DFT results

formula & case & theory & remark & result \\
\hline
Mo(110)–monoclinic HfO$_2$(010)–Mo(110) junction with O added at an areal density of 5.6 nm⁻² & O atom (bonded to 2 Hf at 2.02 to 2.06 Å and 1 Mg at 2.06 Å; bonded to the added Mg; 4.5 Å into the monoclinic HfO2(010) from the electrode's outer plane) at Mg on Hf's site (3.2 Å into the monoclinic HfO2(010) from the electrode's outer plane) in a stack & PBEsol ΔSCF on r2SCAN geometries & atoms' shifts narrowly missed their lab check; one small model of the interface; the shift's zero is unsure by a few tenths of an eV & core-level O 1s binding-energy shift (relative to the mean line 3 to 5.5 Å from the metal in the monoclinic HfO2(010) without the defect) -0.74 eV; initial-state part of the O 1s shift (relative to the mean line 3 to 5.5 Å from the metal in the monoclinic HfO2(010) without the defect) -0.94 eV; final-state (screening) part of the O 1s shift (relative to the mean line 3 to 5.5 Å from the metal in the monoclinic HfO2(010) without the defect) 0.20 eV \\
clean (111) facet of bixbyite-structured In$_2$O$_3$ & O atom (bonded to H and C, and to In of the surface; donating an H bond to O) of intact adsorbed hexafluoroacetylacetone (enol), adsorbate coverage of 0.56 per nm² & HSE06 ΔSCF on r2SCAN+rVV10 geometries & not checked against measurements & core-level O 1s binding-energy shift (relative to O bonded to H and C in gaseous Hhfac) -2.38 eV \\